{"formula": "amorphous InGaZnO₄ quenched at 3 K/ps", "case": "In atom (bonded to 6 O; 3.88 Å from the defect) at an O vacancy (charge 0; the missing O was bonded to 2 In and 1 Ga; nearest metals Ga at 1.6 Å, In at 1.8 Å, In at 2.4 Å, Ga at 3.3 Å and Zn at 3.4 Å)", "xc": "LAK on r2SCAN geometries", "remark": "such values missed their lab check, which had only other elements; a learned potential made the glass; the sign means little, as η is near 1", "¹¹⁵In C_Q [MHz]": -223}